{"formula": "beta-zinc diphosphide", "case": "chromium replacing phosphorus", "xc": "the study of a defect (r2SCAN, against HSE06's band edges)", "E_form (mid-gap Fermi level, growth conditions favoring the defect) [eV]": 2.94}
{"formula": "CsTbZnSe3", "sg": "Cmcm", "experimental value": "density 5.493 g/cm³ (orthorhombic, 153 K, X-ray density from lattice parameters)", "xc": "HSE06", "volumetric mass density [g/cm^3]": 5.29, "decomposition energy (negative if stable) [meV per atom]": -30}
{"formula": "praseodymium iridium germanide PrIrGe", "sg": "No. 62", "xc": "r²SCAN", "remark": "4f moments left out", "net spin moment [μB/atom]": 0.00}
{"formula": "Ag2GaBSe4", "sg": "I-4", "xc": "r²SCAN", "volumetric mass density [g/cm^3]": 5.79, "decomposition energy (negative if stable) [meV per atom]": 30, "cohesive energy E_c [eV/atom]": 3.44}
{"formula": "barium lanthanum telluride BaLaTe4", "sg": "No. 51", "case": "(100) slab", "xc": "r²SCAN", "work function [eV]": 4.35}
{"formula": "intermetallic YPd6Hg5", "sg": "No. 65", "xc": "r²SCAN", "net spin moment [μB/atom]": 0.00}
{"formula": "NaBiTe2", "sg": "R-3m", "xc": "HSE06", "calculated smallest direct band-gap energy E_g,dir [eV]": 1.85}
{"formula": "intermetallic Mg2MnPd6", "sg": "No. 136", "xc": "r²SCAN", "K_0 [GPa]": 137}
{"formula": "Ca3Al2P4", "sg": "C2/c", "xc": "HSE06", "calculated smallest direct band-gap energy E_g,dir [eV]": 1.92}
{"formula": "ordered MgSe0.5S0.5", "sg": "No. 166", "xc": "HSE06", "calculated smallest direct band-gap energy E_g,dir [eV]": 3.71}
{"formula": "barium antimonate (BaSb2O6)", "sg": "No. 162", "xc": "HSE06", "calculated E_gap [eV]": 4.79}
{"formula": "indium ruthenium oxide In31RuO32", "sg": "No. 107", "xc": "r²SCAN", "remark": "the magnetic order is undecided", "highest magnetic moment on any atom [μ_B]": 0.75, "magnetization [T]": 0.01, "magnetic energy difference ΔE = E_other − E_FM (lowest-energy other order) [meV per magnetic atom]": 0.0}
{"formula": "orthorhombic tungsten ditelluride", "case": "ISPIN = 1", "experimental value": "WTe2 (orthorhombic, Pmn21): density 9.43 g/cm³ (298 K)", "xc": "r2SCAN+D4", "volumetric mass density [g/cm^3]": 9.15, "DOS at the Fermi level [per eV per atom]": 0.124}
{"formula": "CuHg2GaSe4", "sg": "I-42m", "xc": "GGA-PBEsol", "net spin moment [μB/atom]": 0.00}
{"formula": "Cu2HgSnTe2Se2(100) surface", "sg": "No. 5", "xc": "the study of adsorption in HSE06+D4 (starting from r2SCAN+rVV10's structures)", "ΔE_O* (HSE06+D4) [eV]": 1.88, "ΔE_S* (HSE06+D4) [eV]": 0.78, "ΔE_O* − ΔE_S* at the HSE06-D4 level [eV]": 1.105}
{"formula": "zinc pyroarsenate (Zn2As2O7)", "sg": "No. 15", "xc": "r²SCAN", "ΔE_f [eV/atom]": -1.48}
{"formula": "intermetallic Zr2CoCuSn2", "sg": "No. 156", "xc": "r²SCAN", "K_0 [GPa]": 115}
{"formula": "intermetallic Nb8Zn(100) surface", "sg": "No. 139", "xc": "r²SCAN", "γ_surf [J m⁻²]": 2.34}
{"formula": "TlSnS3", "sg": "P-1", "xc": "HSE06", "calculated smallest direct band-gap energy E_g,dir [eV]": 2.33, "calculated band gap with SOC [eV]": 2.11}
{"formula": "barium gallium selenide BaGa2Se4", "sg": "No. 66", "xc": "r²SCAN", "rigidity modulus [GPa]": 17, "modulus of elasticity in tension [GPa]": 43}
{"formula": "cesium copper telluride CsCu3Te3", "sg": "No. 63", "xc": "r²SCAN", "volumetric mass density [g/cm^3]": 5.56, "decomposition energy (negative if stable) [meV per atom]": 31, "cohesive energy E_c [eV/atom]": 3.13, "DOS at the Fermi level [per eV per atom]": 0.39}
{"formula": "HfTaC2", "sg": "R-3m", "case": "(10-14) surface, slab: large", "xc": "r²SCAN", "r²SCAN adsorption energy of C [eV]": 3.22, "r²SCAN adsorption energy of F [eV]": -1.47, "r²SCAN adsorption energy difference ΔE_C* − ΔE_F* [eV]": 4.68}
{"formula": "BaAu2O4", "sg": "I41/a", "xc": "HSE06 with spin-orbit coupling where it matters, over all directions", "CBM effective mass [m₀]": 5.42}
{"formula": "Zr2Rh5ZnB2", "sg": "P4/mbm", "xc": "r²SCAN", "K_0 [GPa]": 221}
{"formula": "KNaNdTaO5(001) surface", "sg": "No. 129", "xc": "r²SCAN", "remark": "may be polar", "γ_surf [J m⁻²]": 1.45}
{"formula": "zinc-blende gallium antimonide", "sg": "No. 216", "experimental value": "linear thermal expansion coefficient 6.1 10⁻⁶/K (cubic, single crystal, 300 K), Grüneisen parameter 0.75 (high-temperature value, thermal expansion)", "xc": "r2SCAN+rVV10, quasi-harmonic to first order", "mean linear thermal expansion coefficient at 300 K from r2SCAN [ppm/K]": 6.4, "mean α_L (r²SCAN, 300–1000 K) [ppm/K]": 6.7, "r2SCAN-calculated mean Grüneisen constant at 300 K": 0.76, "(∂P/∂T)_V at 300 K (r2SCAN) [MPa/K]": 1.05}
{"formula": "Mn3GaN", "sg": "R-3m", "experimental value": "Mn3GaN (cubic, Pm-3m): ordered moment 2.34 μB (for Mn, 4.2 K)", "xc": "revTPSS", "highest magnetic moment on any atom [μ_B]": 1.53, "magnetization [T]": 0.00, "unsigned degree of spin polarisation at E_F [%]": 0.00, "magnetic energy difference ΔE = E_other − E_FM (lowest-energy other order) [meV per magnetic atom]": -43}
{"formula": "La5PS4", "sg": "No. 139", "xc": "r2SCAN+rVV10", "elongation of the Wulff shape": 1, "Wulff shape flatness": 1.07, "Wulff-averaged surface energy [J m⁻²]": 0.81, "ΔE_f (5 nm particle) [eV/atom]": -2.163, "sphericity of the Wulff shape": 0.81, "{001} Wulff area fraction [%]": 34.9}
{"formula": "RaZn(CO3)2", "sg": "No. 148", "xc": "HSE06", "calculated E_gap [eV]": 5.22}
{"formula": "TbNi4Si", "sg": "Cmmm", "xc": "r²SCAN", "remark": "4f levels left out", "calculated E_gap [eV]": 0.00}
{"formula": "CaAsS3", "sg": "No. 14", "xc": "r2SCAN+rVV10", "rigidity modulus [GPa]": 19, "modulus of elasticity in tension [GPa]": 48}
{"formula": "periclase (magnesium oxide)", "case": "magnesium self-interstitial", "xc": "the study of a defect (r2SCAN, against HSE06's band edges)", "E_form (mid-gap Fermi level, growth conditions favoring the defect) [eV]": 5.82, "interstitial E_f at E_F = E_g/2 (elemental chemical potential) [eV]": 5.82}